First-principles data

compound & symmetry & method & shear modulus G [GPa] & elastic modulus [GPa] \\
\hline
Cr3Si4 & I4/mmm & DFT-PBEsol & 66 & 178 \\
MgSc₂ & No. 63 & r2SCAN+rVV10 & 26 & 68 \\
Al₃Zn & No. 221 & DFT (r2SCAN) & 33 & 88 \\
IrRh₄₈W₂₃ & No. 6 & DFT (r2SCAN) & 148 & 382 \\